{"compound": "MgVO2", "space_group": "R-3m", "method": "r2SCAN+U", "K0 [GPa]": 175}
{"compound": "Ga5Mn2", "space_group": "#127", "method": "r2SCAN", "K0 [GPa]": 83}
{"compound": "RhFe2", "space_group": "#51", "method": "r2SCAN", "K0 [GPa]": 209}
{"compound": "MoB4", "space_group": "P63/mmc", "method": "r2SCAN", "K0 [GPa]": 289}